{"formula": "CuInCl4", "sg": "I-4", "xc": "vdW-DF-cx", "remark": "doubtful", "harmonic average of the effective mass of holes over crystal directions [m_e]": 5.744}